At the MACE-MPA-0 (machine-learned potential) level, Ag2CaGeO4 in I-42m shows a Voigt–Reuss–Hill shear modulus of 11.38 GPa, an isotropic Young's modulus in the Voigt–Reuss–Hill (VRH) scheme of 32.37 GPa, a second-order elastic constant C11 of 91.07 GPa, a second-order elastic constant C12 of 64.74 GPa, a second-order elastic constant C13 of 59.05 GPa and a second-order elastic constant C33 of 80.78 GPa.
At the PBE level, GaIn3P4 in P-43m shows a Voigt–Reuss–Hill shear modulus of 34.45 GPa, an isotropic Young's modulus in the Voigt–Reuss–Hill (VRH) scheme of 87.43 GPa, a second-order elastic constant C11 of 94.27 GPa, a second-order elastic constant C12 of 47.44 GPa and a second-order elastic constant C44 of 44.63 GPa.
In experiments on GaP (F-43m), the shear modulus is 56.5 GPa, the Young's modulus is 139 GPa (polycrystal, 298 K) and the Poisson's ratio is 0.305 (298 K). At the PET-MAD-S 1.6 (machine-learned potential) level, GaP in Pa-3 shows a Voigt–Reuss–Hill shear modulus of 60.16 GPa, an isotropic Young's modulus in the Voigt–Reuss–Hill (VRH) scheme of 143.3 GPa, a second-order elastic constant C11 of 154.9 GPa, a second-order elastic constant C12 of 38.67 GPa, a second-order elastic constant C44 of 61.57 GPa and a ν_VRH of 0.191.
Experimentally, AgBr (Fm-3m) has a shear modulus of 9 GPa (rocksalt), a Young's modulus of 25.3 GPa, a C11 of 56.3 GPa (bromyrite, single crystal, 299 K), a C12 of 32.7 GPa (NaCl type, single crystal, 300 K) and a C44 of 7.2 GPa (single crystal, 293 K, ultrasonic). According to GFN1-xTB (tight binding), rock-salt AgBr in Fm-3m has a Voigt–Reuss–Hill shear modulus of 10.83 GPa, an isotropic Young's modulus in the Voigt–Reuss–Hill (VRH) scheme of 30.49 GPa, a second-order elastic constant C11 of 85.38 GPa, a second-order elastic constant C12 of 39.50 GPa and a second-order elastic constant C44 of 6.21 GPa.
According to MACE-MPA-0 (machine-learned potential), AlGa2S6Sc in R3 has a Voigt–Reuss–Hill shear modulus of 18.53 GPa, an isotropic Young's modulus in the Voigt–Reuss–Hill (VRH) scheme of 50.87 GPa, a second-order elastic constant C11 of 120.8 GPa, a second-order elastic constant C12 of 71.77 GPa, a second-order elastic constant C13 of 33.46 GPa and a second-order elastic constant C33 of 96.02 GPa.
According to CHGNet 0.3.0 (machine-learned potential), C15 HfZn2 has a Voigt–Reuss–Hill shear modulus of 19.15 GPa, an isotropic Young's modulus in the Voigt–Reuss–Hill (VRH) scheme of 53.44 GPa, a second-order elastic constant C11 of 107.4 GPa, a second-order elastic constant C12 of 73.55 GPa, a second-order elastic constant C44 of 20.82 GPa and a ν_VRH of 0.395.
According to PET-OMat-S (machine-learned potential), Fe6GeSi in P4/mmm has a Voigt–Reuss–Hill shear modulus of 68.19 GPa, an isotropic Young's modulus in the Voigt–Reuss–Hill (VRH) scheme of 179.6 GPa, a second-order elastic constant C11 of 211.3 GPa, a second-order elastic constant C12 of 135.0 GPa, a second-order elastic constant C13 of 142.6 GPa and a second-order elastic constant C33 of 211.0 GPa.
According to PET-OMat-S (machine-learned potential), LuScMn2O6 in P-3m1 has a Voigt–Reuss–Hill shear modulus of 69.08 GPa, an isotropic Young's modulus in the Voigt–Reuss–Hill (VRH) scheme of 182.2 GPa, a second-order elastic constant C11 of 240.2 GPa, a second-order elastic constant C12 of 136.6 GPa, a second-order elastic constant C13 of 126.2 GPa and a second-order elastic constant C33 of 253.3 GPa.